Calculated properties

ωB97M-V/SMD//B3LYP-D4 run on second transition state for cleavage of the Ti–O bond in the TiO2 cluster model TiF3-OTi(OH)3 by HF2⁻ in water, 3 further explicit waters, etchant at 1 mol/L, a path on which the metal first binds the new group; at this point: Ti-F forms and H transfer finished: WBI(Ti–O_leaving) = 0.93, IAO-derived charge of the titanium center = 1.64 e, IAO atomic charge on the departing O atom = -0.73 e, Wiberg bond index (WBI) for the incipient Ti–F bond = 0.06
ωB97M-V/SMD//B3LYP-D4 run on third intermediate in the aqueous cleavage of the Ti-O bond of Ti(OH)3-OTi(OH)3 (a cluster model of TiO2) by H2O2 (keeping its O-O bond), 3 further explicit waters, etchant at 1 mol/L, a path on which the metal first binds the new group; at this point: with the bond whole and a new group other than water on the metal finished: WBI(Ti–O_leaving) = 0.61, IAO-derived charge of the titanium center = 1.43 e, IAO atomic charge on the departing O atom = -0.74 e